DFT results

aminated monoclinic HfO2(001), with 3.8 bridging NH2 and 3.8 bridging OH per nm², then modified (added HF: 0.9 per nm²), recoil ejection of Hf(NH3) from the surface, single trajectory, 19.27 eV kick to the whole Hf(NH3) group along the outward normal (5 Hf-O and 1 Hf-F surface bonds, Hf 2.72 Å below the topmost atom), 1.06 nm² cell at 0 K, fragment taken as the kicked atoms with the ligands they carried, less any lost on the way by r²SCAN molecular dynamics (remark: may be off, as the trajectory didn't conserve energy well) -> sphere-integrated spin magnetization of the escaping fragment at 11.8 fs 0.00 Bohr magnetons, sphere-integrated spin magnetization of the escaping fragment at 25.3 fs 0.00 Bohr magnetons, sphere-integrated spin magnetization of the escaping fragment at 38.8 fs 0.00 Bohr magnetons, sphere-integrated spin magnetization of the escaping fragment at 55.3 fs 0.00 Bohr magnetons, sphere-integrated spin magnetization of the escaping fragment at 74.8 fs 0.00 Bohr magnetons, sphere-integrated spin magnetization of the escaping fragment at 98.8 fs 0.00 Bohr magnetons
initially clean Al(110) with 4.4 Br atoms added per nm², recoil ejection of Br from the surface, kick along the outward normal to the Br atom, which has 1 Br-Al bond to the surface and is outermost, 0.90 nm² cell at 0 K, one trajectory after a recoil of 3.873 eV, the departing fragment being the kicked atoms with any ligands that hung on them, less any that have broken away by r²SCAN molecular dynamics -> sphere-integrated spin magnetization of the escaping fragment at 17.29 fs 0.00 Bohr magnetons, sphere-integrated spin magnetization of the escaping fragment at 38.02 fs 0.00 Bohr magnetons, sphere-integrated spin magnetization of the escaping fragment at 61.34 fs 0.00 Bohr magnetons, sphere-integrated spin magnetization of the escaping fragment at 95.81 fs 0.00 Bohr magnetons, sphere-integrated spin magnetization of the escaping fragment at 149.57 fs 0.00 Bohr magnetons, sphere-integrated spin magnetization of the escaping fragment at 180.74 fs 0.00 Bohr magnetons